DFT results

Formula & Symmetry & Method & Energy of formation [eV/atom] \\
\hline
CaBe$_3$O$_4$ & C2 & r²SCAN & -2.84 \\
BaThO$_3$ (barium thorium oxide) & Imma & HSE & -3.44 \\
NiCoS$_4$ & P2$_1$/c & GGA-PBE & -0.30 \\